Calculations on AgCuHgSnSe$_{4}$ (space group I$\bar{4}$) with r2SCAN meta-GGA yield a bulk modulus K of 54 GPa.

With r2SCAN meta-GGA, we obtain for V$_{2}$Al$_{5}$Ge$_{5}$ (space group Cmcm) a bulk modulus K of 105 GPa.

With r2SCAN meta-GGA, we obtain for In8Cr(PF6)7F6 (space group P1) a bulk modulus K of 12 GPa.

With r²SCAN+rVV10, we obtain for Sc5Ga2Sb (space group Cmcm) a bulk modulus K of 80 GPa.